{"formula": "adsorbate-free rutile-type TiO2(110)", "case": "ordered monolayer of the phosphonic acid C11H23O3P (R-PO(OH)2 → RPO3H* + H*, R = undec-10-enyl, H* on a surface anion), molecular coverage 2.61 nm⁻², 1 per periodic cell", "xc": "rev-vdW-DF2", "remark": "sensitive to the slab's thickness", "n(gauche) for the tail bonds [per cell]": 0, "average number of bonds anchoring the adsorbate to the surface [per molecule]": 2, "average length of the bonds between the molecule's oxygen and surface titanium [Å]": 2.04}